## ordered TiPtSi0.5Ge0.5 (P-4m2, No. 115), -2.4% uniaxial strain along [100]
r2SCAN meta-GGA results
lowest optical phonon at the zone centre (negative if imaginary): 113.8 cm⁻¹